Within PBE, Cd₃Ge₃Ni₄ [P2/m] (at 20 gigapascals) is found to have a density of states within about 0.2 eV of the Fermi level of 0.306 states/eV per atom.
Within revPBE, InB3N4 [P3m1] is found to have a density of states within about 0.2 eV of the Fermi level of 0.143 states/eV per atom.
In [I-43d] was studied in WC, where its density of states within about 0.2 eV of the Fermi level equals 0.523 states/eV per atom.
Within PBEsol+D3(BJ), AgBiGe₂P₄ [I-4] (+1% biaxial strain parallel to (001)) is found to have a density of states within about 0.2 eV of the Fermi level of 0.167 states/eV per atom.
ordered Sn₀.₆₂₅Si₀.₃₇₅ [P1] (-2.4% biaxial strain parallel to (001)) was studied in revTPSS, where its density of states within about 0.2 eV of the Fermi level equals 0.265 states/eV per atom, its energy relative to the unstrained cell equals 8.902 meV/atom and its mean in-plane stress, positive in tension equals -2.306 GPa.
PtTe [R-3m] (+0.5% biaxial strain parallel to (0001)) was studied in PBE, where its density of states within about 0.2 eV of the Fermi level equals 0.487 states/eV per atom and its mean Fermi velocity equals 7.727 10⁵ m/s.
Within PBEsol, Ni₂O₃Pb [Cmmm] is found to have a density of states within about 0.2 eV of the Fermi level of 0.642 states/eV per atom, a spin polarisation near the Fermi level of -31.71 % and a largest spin moment on one atom of 0.238 μB.
Mn₃NRh [Pm-3m] was studied in PW91 (remark: doubtful), where its density of states within about 0.2 eV of the Fermi level equals 1.290 states/eV per atom.
AuCoSn₂ [Pmma] was studied in AM05, where its density of states within about 0.2 eV of the Fermi level equals 0.501 states/eV per atom.
Within PBE, MnCoNi2 [Pmmm] (+1.5% uniaxial strain along [010]) is found to have a density of states within about 0.2 eV of the Fermi level of 0.934 states/eV per atom, a mean Fermi velocity of 2.683 10⁵ m/s, a spin polarisation near the Fermi level of -21.59 %, a largest spin moment on one atom of 3.165 μB, an energy relative to the unstrained cell of 1.347 meV/atom and a uniaxial stress, positive in tension of 2.350 GPa.
Within PBE, Ga₃Pd₇ [C2/m] (-2% biaxial strain parallel to (001)) is found to have a density of states within about 0.2 eV of the Fermi level of 0.290 states/eV per atom, an energy relative to the unstrained cell of 8.551 meV/atom and a mean in-plane stress, positive in tension of -4.629 GPa.
Within LDA, Br₆K₂Os [Fm-3m] is found to have a density of states within about 0.2 eV of the Fermi level of 0.633 states/eV per atom, a spin polarisation near the Fermi level of -41.60 % and a largest spin moment on one atom of 1.182 μB.
Within LDA, CN₃Ti₄ [Cmmm] (ε = +3.6% along [001], all other strain components zero) is found to have a density of states within about 0.2 eV of the Fermi level of 0.397 states/eV per atom.
Within PBE, Sr3Hg3As2P [P-6] (on the lattice of Ca3Hg3As2P) is found to have a density of states within about 0.2 eV of the Fermi level of 0.367 states/eV per atom.
Within PBE, C54-Si₂Ti (ε_biax = +2% in the (001) plane, all other strains zero) is found to have a density of states within about 0.2 eV of the Fermi level of 0.375 states/eV per atom, an energy relative to the unstrained cell of 10.81 meV/atom and a mean in-plane stress, positive in tension of 6.083 GPa.
PtTaZnZr [P4mm] was studied in PW91, where its density of states within about 0.2 eV of the Fermi level equals 0.951 states/eV per atom and its mean Fermi velocity equals 3.703 10⁵ m/s.